Simulation summary

Si(110) with a single hydrogen atom chemisorbed on each first-layer silicon atom, etch step (*Si)(*SiH)2SiF + HCl(g) → (*SiH)2SiClF + *SiH (HCl breaking the Si-Si back bond), periodic slab with a lateral area of 1.25 nm²
functional: transition-state theory on HSE06-D3(BJ)//r2SCAN+rVV10
remark: r2SCAN+rVV10 missed its lab check on barriers
decadic logarithm of the barrier-crossing frequency per vacant site in s⁻¹ from the gas at 1 Torr and 25 °C: -28.6
decadic logarithm of the barrier-crossing frequency per vacant site in s⁻¹ from the gas at 1 Torr and 250 °C: -15.1
decadic logarithm of the barrier-crossing frequency per vacant site in s⁻¹ from the gas at 1 Torr and 600 °C: -7.7
log10 k (k in s⁻¹, reaction from the adsorbed state, 25 °C): -23.2
log10 k (k in s⁻¹, reaction from the adsorbed state, 250 °C): -8.2

SiO2(0001) (α-quartz, 9.7 geminal SiOH/nm²), etch step (*O)Si(OH)3 + H3PO4(g) → *OH + Si(OH)3(OPO(OH)2)(g) (H3PO4 breaking the last Si-O back bond; once the site has reacted with 1 H2O), periodic slab with a lateral area of 1.44 nm²
functional: transition-state theory on RPBE//r2SCAN+rVV10
remark: r2SCAN+rVV10 missed its lab check on barriers; a barrierless path may exist; a higher saddle may lie on the way; the products lie above the transition state
decadic logarithm of the barrier-crossing frequency per vacant site in s⁻¹ from the gas at 1 Torr and 250 °C: -22.6
decadic logarithm of the barrier-crossing frequency per vacant site in s⁻¹ from the gas at 1 Torr and 600 °C: -14.4
log10 k (k in s⁻¹, reaction from the adsorbed state, 25 °C): -30.8
log10 k (k in s⁻¹, reaction from the adsorbed state, 250 °C): -13.0
log10 k (k in s⁻¹, reaction from the adsorbed state, 600 °C): -3.6